Calculated properties

compound	space group	system	functional	remark	result
(110)-oriented Ru₂PtNiAl₄ surface	No. 123	10.6 Å thick film	vdW-DF3-opt1	doubtful	density of states N(E) averaged over approximately EF ± 0.2 eV 0.467 states/eV per atom
BaNiSnGe₂	No. 42	-	r²SCAN	-	atomic volume 22 Å^3/atom